Simulation summary

orthorhombic intermetallic RbK2Hg3 [#63] | r2SCAN+rVV10 | calculated energy band gap: 0.00 eV
orthorhombic rhenium aluminum silicide ReAlSi [#72] | r2SCAN+rVV10 | calculated energy band gap: 0.52 eV
trigonal Li2Mg2O(O2)2 [#164] | r2SCAN+rVV10 | calculated energy band gap: 2.66 eV
triclinic NbSe2Cl2 [#2] | HSE06 | calculated energy band gap: 1.88 eV
Ba2NBr [P-3m1] | DD-r2SCANH with spin-orbit coupling | calculated energy band gap: 2.82 eV
rhombohedral CaSb2S4 [#166] | HSE06 | calculated energy band gap: 1.47 eV
monoclinic Na3NbSbO2(PO4)3 [#9] | HSE06 | calculated energy band gap: 3.91 eV
Cs2PtTe2 [Immm] | DD-r2SCANH with spin-orbit coupling | calculated energy band gap: 2.07 eV
LaBi3O4S2 [Amm2] | PBEsol | calculated energy band gap: 1.93 eV
MgZnGe2As4 [I-4] | HSE06 | calculated energy band gap: 1.22 eV
tetragonal intermetallic Pt2CuIn [#139] | r2SCAN | calculated energy band gap: 0.00 eV
rhombohedral lithium thorium germanide Li4ThGe2 [#166] | r2SCAN | calculated energy band gap: 0.00 eV